wurtzite Al0.75Sc0.25N with 4.17% Ca and 4.17% Zr on the cation sublattice (zero external stress, random alloy modelled by one Al32Sc12Zr2Ca2N48 SQS) was studied in r²SCAN (remark: the same calculation in r2SCAN+rVV10 missed its lab check), where its thickness coupling coefficient kt² equals 15.9 %.

wurtzite BeO with Mg on 8.33% of the cation sites (stress-free, one quasi-random Be44Mg4O48 cell) was studied in r²SCAN+rVV10 (remark: not checked against measurements), where its thickness coupling coefficient kt² equals 1.7 %.

wurtzite-type GaN containing Hf at 6.25% of cation sites and charge-balancing cation vacancies at 2.08% of cation sites (zero external stress, random alloy modelled by one Ga44Hf3N48 SQS) was studied in HSE06 (remark: not checked against measurements), where its thickness coupling coefficient kt² equals 2.3 %.

Y-doped wurtzite Ga0.75Sc0.25N with Y on 12.5% of cation sites (zero external stress, random alloy modelled by one Ga30Sc12Y6N48 SQS) was studied in r²SCAN+rVV10 (remark: not checked against measurements), where its thickness coupling coefficient kt² equals 15.8 %.